Calculated properties

| Crystal | Space group | Theory | Real part of the dielectric constant at a wavelength of 633 nm | ε_2 at 633 nm |
|---|---|---|---|---|
| Au2 Bi1 Zn2 | I4/mmm, No. 139 | r2SCAN | -16 | 23 |
| HgMo6S8 | R-3 | r2SCAN | 15 | 17 |
| La2Mg4RhPt | Amm2 | r2SCAN | -0.10 | 21 |
| Y2AgGe | Amm2 | r2SCAN | 0.12 | 17 |
| Ir1 Mn1 Ru1 Ta1 | F-43m, No. 216 | r2SCAN | 20 | 18 |
| Au1 Ga3 Y2 | P3m1, No. 156 | r2SCAN | 9.0 | 32 |
| BaRhIrGe2 | I-4m2 | r2SCAN | 0.69 | 14 |
| Ag1 Fr2 I6 Tl1 | Fm-3m, No. 225 | r²SCAN+rVV10 | 2.4 | 1.7 |
| Sb2 Si2 Y5 | Cmce, No. 64 | r²SCAN+rVV10 | 5.9 | 16 |
| Ni1 Pt2 | Immm, No. 71 | r2SCAN | -18 | 26 |
| Rh2 Sc1 Y1 | P4/mmm, No. 123 | r2SCAN | -4.8 | 10 |
| Sb1 Y6 Zn2 | Immm, No. 71 | r2SCAN | -2.0 | 15 |
| Co4 Sc1 Zn1 | F-43m, No. 216 | r2SCAN | -12 | 21 |
| Ca3 Pd1 Rh1 | Fmmm, No. 69 | r2SCAN | -0.35 | 12 |
| Al1 Mg2 Ni2 | Immm, No. 71 | r2SCAN | -4.6 | 15 |
| Sc2RhPt | P4/mmm | r2SCAN | -6.8 | 8.4 |
| Ag1 Al2 Ga1 La1 | Imm2, No. 44 | r2SCAN | 2.6 | 23 |
| Cu1 In1 Mg6 | I4/mmm, No. 139 | r2SCAN | -32 | 14 |
| Al2 Au4 Mg1 | P63/mmc, No. 194 | r2SCAN | -25 | 32 |
| Mo1 Zn1 | I4/mmm, No. 139 | r2SCAN | 5.6 | 24 |
| ordered Ta0.8125Nb0.1875 | Amm2, No. 38 | r2SCAN | -4.0 | 7.4 |
| Ga4 Pt3 Rh1 Sr2 | P-4m2, No. 115 | r2SCAN | -7.4 | 17 |
| Sr2MgAl | P4/mmm | r2SCAN | -7.4 | 13 |
| YScZn2 | P4/mmm | r2SCAN | 1.2 | 18 |
| In5 Pt1 Y3 | P-62m, No. 189 | r2SCAN | 2.6 | 26 |
| Ag2 Au1 Zn2 | Immm, No. 71 | r2SCAN | -15 | 12 |
| Ca1 Co1 Ge2 Mn1 | I-4m2, No. 119 | r2SCAN | 7.6 | 17 |
| Co1 Ga1 La1 N1 | P4/nmm, No. 129 | r2SCAN | -0.50 | 14 |
| Ge2 Ir1 Se2 Te2 | C2/m, No. 12 | r²SCAN+rVV10 | 15 | 11 |
| Ag7 Ca3 Pd2 | R-3m, No. 166 | r2SCAN | -8.4 | 6.1 |
| Ac1 Ni1 Zn2 | Cmcm, No. 63 | r2SCAN | -4.9 | 21 |
| ScFeIr | Imma | r2SCAN | -0.13 | 25 |